With PBEsol, we obtain for LiBS2 (space group No. 122) a calculated Eg^dir of 2.210 eV.
With GFN1-xTB (tight binding), we obtain for ordered Sn0.25Si0.75 (space group No. 115) (at 2 GPa) a lowest ω_opt(Γ) (< 0 if imaginary) of 63.91 1/cm.
With LDA, we obtain for SrIn2 (space group P4/nmm) a cell volume per atom of 29.1 Å3/atom.
With PBEsol, we obtain for ZnAu2Al (space group No. 8) (remark: without LO-TO splitting) a highest Γ-point phonon frequency of 265 1/cm.